NaCl-type HfC was studied in r2SCAN+rVV10, where its bulk modulus B equals 250 GPa. Measurements on it find a bulk modulus of 242 GPa (B1 NaCl, 298 K).

Co1 Tc8 (#139) was studied in r2SCAN, where its bulk modulus B equals 301 GPa.

Within PBEsol, Cu1 La1 Si1 (#194) is found to have a bulk modulus B of 89 GPa.

Within r2SCAN+rVV10, Ge4 Se6 Si1 (#9) is found to have a bulk modulus B of 19 GPa.

Te3 Y2 (#70) was studied in r2SCAN+D4, where its bulk modulus B equals 34 GPa.

Within r2SCAN, Ga1 Rh1 Sc2 (#225) is found to have a bulk modulus B of 116 GPa.

Within r2SCAN+U, La2MgMnO6 (P21/c) is found to have a bulk modulus B of 157 GPa.

Ir2 Sb1 Sn1 (#187) was studied in r2SCAN+rVV10, where its bulk modulus B equals 184 GPa.

Within r2SCAN, Cu1 Mn3 Ni2 O24 P6 (#146) is found to have a bulk modulus B of 130 GPa.

Within r2SCAN+U, Al2 Fe2 O9 Sb2 (#55) is found to have a bulk modulus B of 105 GPa.

O4 Pt1 Te1 (#15) was studied in r2SCAN, where its bulk modulus B equals 38 GPa.

Within r2SCAN, olivine-type Mg2SiSe4 is found to have a bulk modulus B of 49 GPa.